{"formula": "Na8ZnMn2O3F8", "sg": "P3m1", "xc": "r2SCAN+U", "spin-spiral stabilization energy relative to the most stable collinear configuration [meV per magnetic atom]": 4.1}
{"formula": "FeGaO3 (gallium iron oxide)", "sg": "P63/mmc, no. 194", "xc": "r2SCAN+U", "spin-spiral stabilization energy relative to the most stable collinear configuration [meV per magnetic atom]": 17.9, "twist rate of the spin spiral [° per nm]": 756, "real-space periodicity of the spiral magnetic order [Å]": 5, "canting angle from collinear alignment of the spin spiral's closest spins that rotate relative to each other [°]": 60}
{"formula": "monoclinic CuO", "sg": "C2/c", "xc": "r2SCAN+U", "spin-spiral stabilization energy relative to the most stable collinear configuration [meV per magnetic atom]": 0.0, "canting angle from collinear alignment of the spin spiral's closest spins that rotate relative to each other [°]": 0.00, "twist rate of the spin spiral [° per nm]": 0}
{"formula": "CoMoF5", "sg": "I-4, no. 82", "xc": "r2SCAN+U", "spin-spiral stabilization energy relative to the most stable collinear configuration [meV per magnetic atom]": 2.4, "twist rate of the spin spiral [° per nm]": 401, "real-space periodicity of the spiral magnetic order [Å]": 9, "canting angle from collinear alignment of the spin spiral's closest spins that rotate relative to each other [°]": 41}
{"formula": "TiFeAs2", "sg": "P-3m1", "xc": "r2SCAN", "spin-spiral stabilization energy relative to the most stable collinear configuration [meV per magnetic atom]": 0.0, "twist rate of the spin spiral [° per nm]": 0, "canting angle from collinear alignment of the spin spiral's closest spins that rotate relative to each other [°]": 0.00, "relative reduction in the energy cost of a spin twist due to competing magnetic couplings [%]": 5}
{"formula": "BaNi4O8", "sg": "R-3m, no. 166", "xc": "r2SCAN+U", "spin-spiral stabilization energy relative to the most stable collinear configuration [meV per magnetic atom]": 0.0, "relative reduction in the energy cost of a spin twist due to competing magnetic couplings [%]": 0.00, "canting angle from collinear alignment of the spin spiral's closest spins that rotate relative to each other [°]": 0.00, "twist rate of the spin spiral [° per nm]": 0}
{"formula": "NbMn4P2", "sg": "P42/mnm, no. 136", "xc": "r2SCAN", "spin-spiral stabilization energy relative to the most stable collinear configuration [meV per magnetic atom]": 0.0, "canting angle from collinear alignment of the spin spiral's closest spins that rotate relative to each other [°]": 0.00, "twist rate of the spin spiral [° per nm]": 0}
{"formula": "Mn2CoIrSi2", "sg": "Pmn21, no. 31", "xc": "r2SCAN", "spin-spiral stabilization energy relative to the most stable collinear configuration [meV per magnetic atom]": 0.0, "twist rate of the spin spiral [° per nm]": 0, "canting angle from collinear alignment of the spin spiral's closest spins that rotate relative to each other [°]": 0.00, "relative reduction in the energy cost of a spin twist due to competing magnetic couplings [%]": 25}
{"formula": "Zn2CoMnO4", "sg": "Pm, no. 6", "xc": "r2SCAN+U", "spin-spiral stabilization energy relative to the most stable collinear configuration [meV per magnetic atom]": 1.8, "twist rate of the spin spiral [° per nm]": 449, "real-space periodicity of the spiral magnetic order [Å]": 8, "canting angle from collinear alignment of the spin spiral's closest spins that rotate relative to each other [°]": 73}
{"formula": "MnCoB", "sg": "Pnma, no. 62", "xc": "r2SCAN", "spin-spiral stabilization energy relative to the most stable collinear configuration [meV per magnetic atom]": 0.0, "twist rate of the spin spiral [° per nm]": 0, "canting angle from collinear alignment of the spin spiral's closest spins that rotate relative to each other [°]": 0.00, "relative reduction in the energy cost of a spin twist due to competing magnetic couplings [%]": 0.00}
{"formula": "ZnFeIn2Ga2O7N", "sg": "P3m1, no. 156", "xc": "r2SCAN+U", "spin-spiral stabilization energy relative to the most stable collinear configuration [meV per magnetic atom]": 24.4, "twist rate of the spin spiral [° per nm]": 724, "real-space periodicity of the spiral magnetic order [Å]": 5, "canting angle from collinear alignment of the spin spiral's closest spins that rotate relative to each other [°]": 60}
{"formula": "CuFeRh2O5", "sg": "P63/mmc, no. 194", "xc": "r2SCAN+U+rVV10", "spin-spiral stabilization energy relative to the most stable collinear configuration [meV per magnetic atom]": 18.4, "real-space periodicity of the spiral magnetic order [Å]": 5, "canting angle from collinear alignment of the spin spiral's closest spins that rotate relative to each other [°]": 60, "twist rate of the spin spiral [° per nm]": 758}
{"formula": "Cu5FeGa6O13", "sg": "P-6m2, no. 187", "xc": "r2SCAN+U", "spin-spiral stabilization energy relative to the most stable collinear configuration [meV per magnetic atom]": 24.6, "twist rate of the spin spiral [° per nm]": 792, "real-space periodicity of the spiral magnetic order [Å]": 5, "canting angle from collinear alignment of the spin spiral's closest spins that rotate relative to each other [°]": 60}
{"formula": "wurtzite cobaltous oxide", "sg": "P63mc, no. 186", "xc": "r2SCAN+U", "spin-spiral stabilization energy relative to the most stable collinear configuration [meV per magnetic atom]": 0.7, "canting angle from collinear alignment of the spin spiral's closest spins that rotate relative to each other [°]": 69}
{"formula": "MgV4O10", "sg": "P-1, no. 2", "xc": "r2SCAN+U", "spin-spiral stabilization energy relative to the most stable collinear configuration [meV per magnetic atom]": 0.0, "canting angle from collinear alignment of the spin spiral's closest spins that rotate relative to each other [°]": 0.00, "twist rate of the spin spiral [° per nm]": 0}
{"formula": "BiIr2O6", "sg": "P-31m, no. 162", "xc": "r2SCAN", "spin-spiral stabilization energy relative to the most stable collinear configuration [meV per magnetic atom]": 0.0, "relative reduction in the energy cost of a spin twist due to competing magnetic couplings [%]": 0.00, "canting angle from collinear alignment of the spin spiral's closest spins that rotate relative to each other [°]": 0.00, "twist rate of the spin spiral [° per nm]": 0}